DFT results

formula & system & method & remark & peak absorption cross section at the oxygen K edge (1st peak out of 2) [Mb] & oxygen K-edge photoabsorption cross section at peak 2 of 2 [Mb] \\
\hline
non-crystalline InGaZnO$_4$ & O atom (neighbours Ga at 1.89 Å (which has 4 O), Ga at 1.91 Å (4 O), Zn at 2.08 Å (4 O), Zn at 2.14 Å (4 O); 2.8 Å from the defect) at an O vacancy (charge 0; the missing O was bonded to 2 Ga and 1 Zn; nearest metals Ga at 1.3 Å, Zn at 1.9 Å, Ga at 2.5 Å, Ga at 3.1 Å and Zn at 3.4 Å), spectrum broadened by 1 eV, photon energies calibrated using the experimental ZnO peak & LAK with a full core hole on r²SCAN geometries & not checked against measurements; a learned potential made the glass & 1.33 & 0.44 \\